Within HSE, a vacancy of Zn in wurtzite ZnO [P63mc] (net spin 3 μB at charge +1 and 2 μB at charge 0) (remark: such energies were too low in their lab check) is found to have an E_em for electron capture at q = +1 (vertical, if radiative) of 1.57 eV and a vertical absorption energy for exciting a valence band electron to the defect at charge +1 of 0.98 eV.
Within r2SCAN + T-matrix and Boltzmann transport, substitutional Ru on the Al site in zinc-blende AlAs [No. 216] (defects of charge +1, ignoring scattering from mobile carriers) (remark: this method missed its lab check on dopants that give free carriers; the defect's scattering is probably a little low) is found to have a lattice thermal conductivity κ_L (300 K, 1e17 defects/cm³) of 100 W/(m K), a phonon heat conductivity for 1 × 10¹⁸ defects per cubic centimetre at 300 K of 98.4 W/(m K), a lattice thermal conductivity (LTC) with 1 × 10^19 defects/cm^3 at T = 300 K of 84.0 W/(m K), a κ_L at 300 K with 1 × 10²⁰ defects/cm³ of 44.9 W/(m K) and a phonon heat conductivity for 1 × 10²¹ defects per cubic centimeter at 300 K of 16.8 W/(m K).
Within HSE, a F interstitial next to a H interstitial in alpha-quartz SiO₂ [No. 154] (charge +1, spin 1/2, about C1 symmetry, nucleus: F with 1 Si at 1.63 Å, part of the defect, 2.08 Å from the atom with the most spin) (remark: HSE06, which gave the structure, may spread the hole too far; in a test radical the isotropic part was over 25% off the all-electron value) is found to have a ¹⁹F hyperfine A-tensor eigenvalue with the smallest absolute value of -68.5 MHz, an intermediate-magnitude principal value of the ¹⁹F hyperfine tensor of -72.7 MHz, a largest-magnitude principal value of the ¹⁹F hyperfine tensor of 767 MHz and a core contribution to the ¹⁹F Fermi-contact hyperfine coupling of -196 MHz.
dissociative electron attachment to gas-phase GeBr₃I yielding I⁻ and GeBr₃ was studied in B2GP-PLYP-D3(BJ)//ωB97X-D3(BJ) (remark: not checked against measurements), where its thermochemical threshold at 0 K equals -0.46 eV.
An O atom (bonded to 3 In and 1 Ga; 2.66 Å from the defect) at an O vacancy (charge 0; the missing O was bonded to 3 In; nearest metals In at 1.7 Å, In at 1.8 Å, In at 2.2 Å, In at 3.2 Å and Ga at 3.6 Å) in amorphous indium gallium zinc oxide with an atomic ratio of In:Ga:Zn = 3:1:1 was studied in r²SCAN (remark: such values missed their lab check; a learned potential made the glass), where its C_Q(¹⁷O) equals 2.58 MHz and its asymmetry parameter η of the electric field gradient tensor equals 0.48.
Vacancy-mediated Co diffusion in WSi₂ [No. 139] (substitutional on the W site, paired with V_W) was studied in PBEsol on r2SCAN geometries (remark: the same calculation in r2SCAN missed its lab check; may not be converged with the cell's size; an upper bound), where its extrinsic diffusion activation energy (fixed vacancy concentration) equals 6.26 eV.
Within r²SCAN, an O atom (bonded to 4 In; 3.47 Å from the defect) at an O vacancy (charge 0; the missing O was bonded to 3 In and 1 Ga; nearest metals Ga at 1.6 Å, In at 1.9 Å, In at 2.4 Å, In at 2.5 Å and In at 3.7 Å) in amorphous oxide of In and Ga in the atomic ratio 3:1 (remark: not checked against measurements; a learned potential made the glass; with the core hole its sign may differ) is found to have an initial-state ΔBE(O 1s) vs. the O mean in the defect-free film of 0.09 eV and an O 1s binding energy shift in the initial-state approximation, relative to the same atom without the defect of -0.10 eV.
Within transition-state theory with Eckart tunneling on CCSD(T)//ωB97X-D3(BJ), the reaction BCl₃(g) + Si₂Cl₆(g) → BCl₂SiCl₃(g) + SiCl₄(g) (remark: not checked against measurements) is found to have a log10 rate constant (cm3 molecule-1 s-1, 100 °C, high-P limit) of -51.9, a log10 rate constant (cm3 molecule-1 s-1, 200 °C, high-P limit) of -44.2, a log10 rate constant (cm3 molecule-1 s-1, 300 °C, high-P limit) of -39.1 and a log10 rate constant (cm3 molecule-1 s-1, 400 °C, high-P limit) of -35.5.